transition-state theory on ωB97M-V//r2SCAN+rVV10 predicts that the reaction [C2H3O2]* + HfCp2Cl2 → Cl* + [C2H3O2]Hf(C5H5)2Cl (HfCp2Cl2 = dichlorobis(cyclopentadienyl)hafnium) at a full inhibitor layer of acetic acid (bound by AcOH + NH2* → C2H3O2* + NH3; 4.3 per nm²), less one molecule per cell, on a-Si3N4 with 4.3 NH2/nm² and 4.3 NH/nm² (surface cell area 1.16 nm², p = 10 Pa) (remark: not checked against measurements; its edge-sharing tetrahedra may be unusually reactive; one patch of a glass that a learned potential made; the slab has a lower form; with estimated vibrations) has a log10 of the net rate per site in s⁻¹ at 150 °C, for this reaction in the absence of competing ones of -20.3, a log10 of the net rate per site in s⁻¹ at 250 °C, for this reaction in the absence of competing ones of -16.8 and a log10 of the net rate per site in s⁻¹ at 350 °C, for this reaction in the absence of competing ones of -14.5.

transition-state theory on rev-vdW-DF2//r2SCAN+rVV10 predicts that the reaction [C4H9S]* + MoO2Cl2 → Cl* + [C4H9S]MoO2Cl* at a full inhibitor layer of butanethiol (bound by BuSH → C4H9S* + ½ H2; 5.7 per nm²) on pristine Ru(0001) (surface cell area 1.57 nm², p = 10 Pa) (remark: not checked against measurements; from a constrained structure, not a true saddle; the separated products may be too high; the top may be a constrained point on the way into the layer; with estimated vibrations) has a log10 of the net rate per site in s⁻¹ at 250 °C, for this reaction in the absence of competing ones of -23.4, a log10 of the net rate per site in s⁻¹ at 400 °C, for this reaction in the absence of competing ones of -18.3 and a log10 of the net rate per site in s⁻¹ at 550 °C, for this reaction in the absence of competing ones of -15.0.

transition-state theory on rev-vdW-DF2//r2SCAN+rVV10 gives the reaction O-H* + Hf(MeCp)2Me2 → O-Hf(MeCp)2Me* + CH4 (Hf(MeCp)2Me2 = dimethylbis(methylcyclopentadienyl)hafnium) at a full inhibitor layer of (dimethylamino)trimethylsilane (bound by SiMe3(NMe2) + H* → SiC3H9* + C2H7N; 2.8 per nm²) on amorphous SiO2 with 4.1 OH/nm² (surface cell area 1.45 nm², p = 10 Pa) (remark: not checked against measurements; a spectator ligand has slipped on or left its metal; from a constrained structure, not a true saddle; one patch of a glass that a learned potential made; the slab has a lower form; with estimated vibrations) a log10 of the net rate per site in s⁻¹ at 150 °C, for this reaction in the absence of competing ones of -25.2, a log10 of the net rate per site in s⁻¹ at 250 °C, for this reaction in the absence of competing ones of -20.8 and a log10 of the net rate per site in s⁻¹ at 350 °C, for this reaction in the absence of competing ones of -17.9.

transition-state theory on HSE06-D3(BJ)//r2SCAN+rVV10 predicts that the reaction O-H* + APTES → O-Si(OEt)2(C3H8N)* + EtOH (APTES = (3-aminopropyl)triethoxysilane) on amorphous HfO2 with 6.7 OH/nm² (surface cell area 1.19 nm², p = 10 Pa) (remark: r2SCAN+rVV10 missed its lab check on sticking probabilities; one patch of a glass that a learned potential made; with estimated vibrations) has a log10 of the net rate per site in s⁻¹ at 150 °C, for this reaction in the absence of competing ones of 0.7, a log10 of the net rate per site in s⁻¹ at 250 °C, for this reaction in the absence of competing ones of 2.8, a log10 of the net rate per site in s⁻¹ at 350 °C, for this reaction in the absence of competing ones of 3.8 and a log10 of the net rate per site in s⁻¹ at 450 °C, for this reaction in the absence of competing ones of 3.0.

transition-state theory on optB88-vdW//r2SCAN+rVV10 predicts that the reaction Mo(CO)6 → Mo(CO)5* + CO at a full inhibitor layer of (dimethylamino)dimethyl(octyl)silane (bound by SiMe2(nOct)(NMe2) + H* → SiC10H23* + C2H7N; 2.7 per nm²), less one molecule per cell, on amorphous Al2O3 with 7.2 OH/nm² (surface cell area 1.11 nm², p = 10 Pa) (remark: not checked against measurements; an unconfirmed saddle; one patch of a glass that a learned potential made; the separated products may be too high; the slab has a lower form; with estimated vibrations) has a log10 of the net rate per site in s⁻¹ at 150 °C, for this reaction in the absence of competing ones of -13.8, a log10 of the net rate per site in s⁻¹ at 250 °C, for this reaction in the absence of competing ones of -11.3 and a log10 of the net rate per site in s⁻¹ at 350 °C, for this reaction in the absence of competing ones of -9.5.

transition-state theory on optB88-vdW//r2SCAN+rVV10 gives the reaction Ru(EtCp)2 → Ru(EtCp)* + EtCp* (Ru(EtCp)2 = bis(ethylcyclopentadienyl)ruthenium) at a full inhibitor layer of benzotriazole (bound by benzotriazole → C6H4N3* + ½ H2; 4.7 per nm²) on pristine Cu(111) (surface cell area 1.48 nm², p = 10 Pa) (remark: not checked against measurements; a surface atom is drawn up, over an unknown barrier; from a constrained structure, not a true saddle; the final products' energy is unknown; with estimated vibrations) a log10 of the net rate per site in s⁻¹ at 150 °C, for this reaction in the absence of competing ones of -39.3, a log10 of the net rate per site in s⁻¹ at 250 °C, for this reaction in the absence of competing ones of -31.9 and a log10 of the net rate per site in s⁻¹ at 350 °C, for this reaction in the absence of competing ones of -26.8.

transition-state theory on rev-vdW-DF2//r2SCAN+rVV10 gives the reaction SiPh(OMe)3 → C9H13O3Si* + H* (by C-H scission; SiPh(OMe)3 = trimethoxy(phenyl)silane) on pristine Mo(110) (surface cell area 1.12 nm², p = 10 Pa) (remark: this method missed its lab check on sticking probabilities; crowded by its periodic images; with estimated vibrations) a log10 of the net rate per site in s⁻¹ at 150 °C, for this reaction in the absence of competing ones of 3.4, a log10 of the net rate per site in s⁻¹ at 250 °C, for this reaction in the absence of competing ones of 4.2, a log10 of the net rate per site in s⁻¹ at 350 °C, for this reaction in the absence of competing ones of 4.2 and a log10 of the net rate per site in s⁻¹ at 450 °C, for this reaction in the absence of competing ones of 4.1.

transition-state theory on optB88-vdW//r2SCAN+rVV10 predicts that the reaction MoCl5 → MoCl4* + Cl* at a full inhibitor layer of pivalic acid (bound by tBuCOOH → C5H9O2* + ½ H2; 3.9 per nm²) on bare TiN(100) (1.78 nm² cell, gas at 10 Pa) (remark: not checked against measurements; a product has no bond to the surface, and might desorb; an unconfirmed saddle; each molecule is taken to wait as the bound ion; the adsorbed precursor is ionized, so this holds only at about one per cell; the product can fall back, so it assumes a further step that takes 1 s; the reference layer relaxed to a lower form; with estimated vibrations) has a log10 of the net rate per site in s⁻¹ at 250 °C, for this reaction in the absence of competing ones of -6.1, a log10 of the net rate per site in s⁻¹ at 400 °C, for this reaction in the absence of competing ones of -5.0 and a log10 of the net rate per site in s⁻¹ at 550 °C, for this reaction in the absence of competing ones of -5.7.